Simulation summary

## gaseous MoEtCl4, name: tetrachloro(ethyl)molybdenum
ωB97M-V//ωB97X-D3(BJ) results
remark: not checked against measurements
vertical ionization energy: 8.93 eV
IP_ad (cation rearranges during geometry optimization): 7.71 eV
vertical electron affinity EA_v: 3.29 eV
adiabatic electron affinity: 3.79 eV
vertical detachment energy of the anion: 3.97 eV

## gaseous AlHMeCl, name: chlorohydrido(methyl)aluminium
B2GP-PLYP-D3(BJ)//ωB97X-D3(BJ) results
vertical ionization energy: 10.61 eV
adiabatic IE: 9.79 eV

## gaseous SnH(OH)3, name: hydridotrihydroxotin
CCSD(T)//ωB97X-D3(BJ) results
remark: not checked against measurements
vertical ionization energy: 11.44 eV
adiabatic IE: 10.54 eV
adiabatic electron affinity: 0.56 eV
vertical detachment energy of the anion: 2.08 eV

## gaseous GeOF2, name: difluorooxogermanium
r2SCAN-D4//ωB97X-D3(BJ) results
remark: this method's mean absolute error is over its lab check's limit
vertical ionization energy: 11.83 eV

## gaseous Ir(thd), name: (2,2,6,6-tetramethyl-3,5-heptanedionato)iridium
ωB97M-V//ωB97X-D3(BJ) results
remark: not checked against measurements
vertical ionization energy: 6.60 eV
adiabatic IE: 6.58 eV
vertical electron affinity EA_v: 0.25 eV

## gaseous As(NMe2), name: (dimethylamido)arsenic
PBE0-D3(BJ)//ωB97X-D3(BJ) results
remark: not checked against measurements; a ground state's spin is unsure
vertical ionization energy: 7.07 eV
adiabatic IE: 6.89 eV
vertical electron affinity EA_v: 0.70 eV
adiabatic electron affinity: 0.79 eV

## gaseous ScH, name: scandium monohydride
CCSD(T)//ωB97X-D3(BJ) results
remark: not checked against measurements; a ground state's spin is unsure; not a one-electron transition, so may not be a spectrum's first strong band
vertical ionization energy: 6.45 eV

## gaseous SiCl3Br, name: bromotrichlorosilane
CCSD(T)//ωB97X-D3(BJ) results
vertical ionization energy: 11.35 eV
adiabatic IE: 10.92 eV

## gaseous SiCl(NHMe), name: chloro(methylamido)silicon
CCSD(T)//ωB97X-D3(BJ) results
remark: not checked against measurements
vertical ionization energy: 9.36 eV
adiabatic IE: 8.78 eV
adiabatic electron affinity: 0.16 eV
vertical detachment energy of the anion: 1.12 eV

## gaseous BBr3(py), name: tribromo(pyridine)boron
PBE0-D3(BJ)//ωB97X-D3(BJ) results
remark: not checked against measurements
vertical ionization energy: 8.80 eV
adiabatic IE: 8.53 eV
vertical electron affinity EA_v: 1.14 eV
adiabatic electron affinity: 1.57 eV
vertical detachment energy of the anion: 1.80 eV

## gaseous RuCpMe, name: (cyclopentadienyl)(methyl)ruthenium
PBE0-D3(BJ)//ωB97X-D3(BJ) results
remark: not checked against measurements
vertical ionization energy: 7.09 eV
adiabatic IE: 6.83 eV

## gaseous EtNH2, name: ethylamine
CCSD(T)//ωB97X-D3(BJ) results
vertical ionization energy: 9.55 eV
adiabatic IE: 8.84 eV

## gaseous FeI(CO), name: carbonyliodoiron
PBE0-D3(BJ)//ωB97X-D3(BJ) results
remark: not checked against measurements
vertical ionization energy: 8.33 eV
adiabatic IE: 8.15 eV
adiabatic electron affinity: 1.41 eV

## gaseous BMe2(OH2), name: aquadimethylboron
B2GP-PLYP-D3(BJ)//ωB97X-D3(BJ) results
remark: not checked against measurements
vertical ionization energy: 5.95 eV
adiabatic IE: 4.55 eV
adiabatic electron affinity for forming the anion as weakly bound fragments: 0.45 eV
negative-ion vertical detachment energy (ion made up of loosely held fragments): 0.87 eV

## gaseous Ir(dmae), name: (2-dimethylaminoethoxo)iridium
PBE0-D3(BJ)//ωB97X-D3(BJ) results
remark: not checked against measurements
vertical ionization energy: 6.12 eV
adiabatic IE: 6.00 eV
vertical electron affinity EA_v: 0.23 eV

## gaseous Si(NMe2)3(OH), name: tris(dimethylamino)(hydroxy)silane
r2SCAN-D4//ωB97X-D3(BJ) results
remark: not checked against measurements
vertical ionization energy: 7.19 eV
adiabatic IE: 6.79 eV

## gaseous PdMe2, name: dimethylpalladium
ωB97M-V//ωB97X-D3(BJ) results
remark: not checked against measurements
vertical ionization energy: 8.25 eV
adiabatic IE: 8.17 eV
adiabatic electron affinity: 0.88 eV

## gaseous WO(NH2), name: amidooxotungsten
ωB97M-V//ωB97X-D3(BJ) results
remark: not checked against measurements
vertical ionization energy: 8.27 eV
vertical electron affinity EA_v: 1.28 eV

## gaseous Sn(NHMe)(NEtMe), name: (ethylmethylamido)(methylamido)tin
B2GP-PLYP-D3(BJ)//ωB97X-D3(BJ) results
remark: not checked against measurements
vertical ionization energy: 7.62 eV
adiabatic IE: 7.15 eV
adiabatic electron affinity: 0.21 eV
vertical detachment energy of the anion: 0.60 eV

## gaseous Al(OMe), name: methoxoaluminium
r2SCAN-D4//ωB97X-D3(BJ) results
remark: not checked against measurements
vertical ionization energy: 8.61 eV
adiabatic IE: 8.51 eV

## gaseous Fe(chd)(CO)2, name: dicarbonyl(1,3-cyclohexadiene)iron
PBE0-D3(BJ)//ωB97X-D3(BJ) results
remark: not checked against measurements; the double hybrid and the other functionals disagree; a ground state's spin is unsure
vertical ionization energy: 7.24 eV
adiabatic electron affinity: 1.74 eV

## gaseous TaI2, name: tantalum diiodide
B2GP-PLYP-D3(BJ)//ωB97X-D3(BJ) results
remark: not checked against measurements; a ground state's spin is unsure
vertical ionization energy: 7.40 eV
adiabatic IE: 7.20 eV
adiabatic electron affinity: 1.84 eV

## gaseous CF2BrI, name: bromodifluoroiodomethane
CCSD(T)//ωB97X-D3(BJ) results
vertical ionization energy: 10.12 eV
adiabatic IE: 9.97 eV

## gaseous Co(CO)2(NO), name: dicarbonyl(nitrosyl)cobalt
CCSD(T)//ωB97X-D3(BJ) results
remark: not a one-electron transition, so may not be a spectrum's first strong band
vertical ionization energy: 7.91 eV

## gaseous Hthd, name: 2,2,6,6-tetramethyl-3,5-heptanedione (enol)
ωB97M-V//ωB97X-D3(BJ) results
vertical ionization energy: 8.71 eV
adiabatic IE: 8.31 eV

## gaseous SiH(NH2)2, name: diamidohydridosilicon
r2SCAN-D4//ωB97X-D3(BJ) results
remark: not checked against measurements
vertical ionization energy: 7.28 eV
adiabatic IE: 5.97 eV
vertical electron affinity EA_v: -0.07 eV
adiabatic electron affinity: 0.61 eV
vertical detachment energy of the anion: 1.49 eV

## gaseous NiCp(allyl), name: (allyl)(cyclopentadienyl)nickel
B2GP-PLYP-D3(BJ)//ωB97X-D3(BJ) results
remark: not checked against measurements; the double hybrid and the other functionals disagree; spin-contaminated
vertical ionization energy: 7.87 eV
vertical detachment energy of the anion: 1.73 eV

## gaseous Mn(CO)5, name: pentacarbonylmanganese
PBE0-D3(BJ)//ωB97X-D3(BJ) results
remark: not checked against measurements
vertical ionization energy: 7.83 eV

## gaseous MgH(tBu), name: (tert-butyl)hydridomagnesium
PBE0-D3(BJ)//ωB97X-D3(BJ) results
remark: not checked against measurements
vertical ionization energy: 7.72 eV
adiabatic IE: 7.06 eV
adiabatic electron affinity: 0.37 eV
vertical detachment energy of the anion: 0.82 eV

## gaseous FeMe2, name: dimethyliron
ωB97M-V//ωB97X-D3(BJ) results
remark: not checked against measurements
vertical ionization energy: 8.93 eV
adiabatic IE: 7.92 eV
vertical electron affinity EA_v: 0.94 eV
adiabatic electron affinity: 1.00 eV
vertical detachment energy of the anion: 0.96 eV

## gaseous PCl2(OEt), name: dichloro(ethoxy)phosphine
CCSD(T)//ωB97X-D3(BJ) results
remark: not checked against measurements
vertical ionization energy: 10.14 eV
adiabatic IE: 9.23 eV
adiabatic electron affinity: 0.79 eV
vertical detachment energy of the anion: 3.09 eV

## gaseous Ge(OH)(Me-amd), name: (N,N'-dimethylacetamidinato)(hydroxo)germanium
ωB97M-V//ωB97X-D3(BJ) results
remark: not checked against measurements
vertical ionization energy: 8.10 eV
adiabatic IE: 7.54 eV
AEA (anion rearranges): 0.03 eV
vertical detachment energy of the rearranged anion: 0.96 eV